{"formula": "PdTl", "sg": "P63/mmc", "xc": "DFT (r2SCAN)", "fully quasi-harmonic mean linear thermal expansivity at room temperature computed with r2SCAN [10⁻⁶/K]": 17.6, "fraction of the positive contribution to thermal expansion canceled by modes with negative Grüneisen parameters at room temperature (r2SCAN) [%]": 3}
{"formula": "2H delafossite copper(I) aluminate", "xc": "DFT (r2SCAN)", "fully quasi-harmonic mean linear thermal expansivity at room temperature computed with r2SCAN [10⁻⁶/K]": 6.6, "fraction of the positive contribution to thermal expansion canceled by modes with negative Grüneisen parameters at room temperature (r2SCAN) [%]": 0.00, "κ_lat/α_linear (r2SCAN, 300 K) [MW/m]": 9.74, "measured": "CuAlO2 (delafossite, R-3m): linear thermal expansion coefficient = 11 10⁻⁶/K (along a)"}
{"formula": "Lu2FeCo3", "sg": "P4332", "xc": "DFT (r2SCAN)", "fully quasi-harmonic mean linear thermal expansivity at room temperature computed with r2SCAN [10⁻⁶/K]": 12.5, "fraction of the positive contribution to thermal expansion canceled by modes with negative Grüneisen parameters at room temperature (r2SCAN) [%]": 0.00}
{"formula": "Nd2Zn6Ge3", "sg": "P-62m", "xc": "DFT (r2SCAN)", "fully quasi-harmonic mean linear thermal expansivity at room temperature computed with r2SCAN [10⁻⁶/K]": 18.4, "fraction of the positive contribution to thermal expansion canceled by modes with negative Grüneisen parameters at room temperature (r2SCAN) [%]": 0.00, "E·⟨α_L⟩² (⟨α_L⟩ from r2SCAN at room temperature) [J/(m³ K²)]": 39.3}
{"formula": "Y5Si2B8", "sg": "P4/mbm", "xc": "DFT (r2SCAN)", "fully quasi-harmonic mean linear thermal expansivity at room temperature computed with r2SCAN [10⁻⁶/K]": 7.5, "fraction of the positive contribution to thermal expansion canceled by modes with negative Grüneisen parameters at room temperature (r2SCAN) [%]": 0.00, "mean (∂P/∂T)_V (300–1000 K, r2SCAN) [MPa/K]": 3.20}
{"formula": "Os12GeSi11", "sg": "P3", "xc": "DFT (r2SCAN)", "fully quasi-harmonic mean linear thermal expansivity at room temperature computed with r2SCAN [10⁻⁶/K]": 4.4, "fraction of the positive contribution to thermal expansion canceled by modes with negative Grüneisen parameters at room temperature (r2SCAN) [%]": 0.00}
{"formula": "MnCu4Sn", "sg": "F-43m", "xc": "DFT (r2SCAN)", "fully quasi-harmonic mean linear thermal expansivity at room temperature computed with r2SCAN [10⁻⁶/K]": 18.6, "fraction of the positive contribution to thermal expansion canceled by modes with negative Grüneisen parameters at room temperature (r2SCAN) [%]": 0.00}